Task: estimate the WC result for tetragonal CmSi2 in I41/amd, no. 141.
Answer: mean density of states in a window of roughly ±0.2 eV centred on EF 0.669 states/eV per atom, spin polarization around the Fermi energy -39.94 % and maximum local spin moment 6.379 Bohr magnetons

Task: estimate the PET-OMat-S (machine-learned potential) result for tetragonal LaMnGe in P4/nmm, no. 129 (uniaxial strain ε = +2% along [001]).
Answer: atomic volume 22.1 Å³ per atom

Q: What does HSE06 give for monoclinic In2Ga3P4Sb in Cm, no. 8?
A: The calculated band gap is 1.41 eV.

Q: What does r2SCAN give for 6H-Ba4Ta2O9 in P63/m, no. 176 (pressurized to 12 GPa) (remark: doubtful)?
A: The me* is 1.12 m0.

Q: What does TPSS give for HfS2 in Pca21?
A: The hole eff. mass (directional harmonic avg.) is 0.374 m0.

Q: What does SCAN+rVV10 give for triclinic C8H8ClNO6 in P-1, no. 2 (pressurized to 4 GPa)?
A: The calculated band gap is 2.51 eV.

Task: estimate the PBEsol result for orthorhombic silver(III) oxide in Fdd2, no. 43 ((100) in-plane biaxial strain of +1%).
Answer: me* 0.90 m0

Q: What does HSE06 give for orthorhombic barium titanate ([001]–[010] shear strain: +5.4%)?
A: The me* is 0.70 m0.
Measurements on BaTiO3 (P4mm) find an electron mass of 6.5 m_e (n-type).

Task: estimate the PBEsol result for CsGdO2 in P63/mmc.
Answer: net magnetization 1.75 μB per atom

Q: What does PET-OMat-S (machine-learned potential) give for tetragonal TiCu5As in P4/mmm, no. 123?
A: The enthalpy of formation is 0.11 eV atom⁻¹.

Task: estimate the r2SCAN result for monoclinic Al2Zr2Se3S3 in Pm, no. 6.
Answer: enthalpy of formation -1.24 eV atom⁻¹

Q: What does PBEsol give for Y4BiS3 in I4/mmm?
A: The single-crystal elastic constant C33 is 222.6 GPa, the single-crystal elastic constant C44 is 22.37 GPa, the Poisson's ratio (Hill) is 0.290, the longitudinal sound speed in the polycrystalline material is 4.864 km/s, the transverse wave speed cT in a polycrystalline solid is 2.645 km/s and the Debye temperature ΘD from the average sound velocity is 308.5 K.

Task: estimate the r2SCAN result for monoclinic C18H8N4O2 in C2/m, no. 12 (pressurized to 2 GPa).
Answer: hole eff. mass (directional harmonic avg.) 1.693 m0

Q: What does r2SCAN give for GaB2As3 in P63mc (+1% biaxial strain in the (0001) plane)?
A: The out-of-plane strain normal to (0001) is -0.206 %.

Q: What does PBEsol give for monoclinic Cu3RuF7 in Cm, no. 8?
A: The net magnetization is 0.18 μB per atom.

Q: What does GLLB-SC give for orthorhombic Cu3AgTiTe4 in I222, no. 23 ((001) in-plane biaxial strain of -0.8%)?
A: The me* is 0.78 m0.

Task: estimate the r2SCAN result for trigonal BaInVF6 in P3m1, no. 156 (120-degree spiral spin configuration).
Answer: net magnetization 0.00 μB per atom

Q: What does M05-2X give for triclinic C32H30O8S2 in P-1, no. 2 (pressurized to 0.5 GPa)?
A: The calculated lowest direct bandgap is 3.306 eV.

Task: estimate the r2SCAN+D3(BJ) result for monoclinic NbSnSe4 in C2/m, no. 12.
Answer: enthalpy of formation -0.64 eV atom⁻¹

Task: estimate the PBEsol result for trigonal CaSn2Te3 in P-3m1, no. 164 ((0001)-plane biaxial strain: +2%, cell clamped out of plane).
Answer: hole eff. mass (directional harmonic avg.) 0.143 m0, total energy per atom referenced to zero strain 6.865 meV/atom and average in-plane stress (σxx + σyy)/2 (tensile > 0) 1.807 GPa

Task: estimate the LDA result for NbP2 in P6/mmm.
Answer: mean density of states in a window of roughly ±0.2 eV centred on EF 0.699 states/eV per atom and mean Fermi speed 6.116 10⁵ m/s

Task: estimate the MACE-MPA-0 (machine-learned potential) result for hexagonal KTaO2 in P63/mmc, no. 194.
Answer: K0 138 GPa

Task: estimate the HSE06 result for orthorhombic Cs2MgPb in Cmcm, no. 63.
Answer: enthalpy of formation -0.17 eV atom⁻¹

Task: estimate the r2SCAN result for tetragonal CrAu7 in P4/mmm, no. 123.
Answer: net magnetization 0.56 μB per atom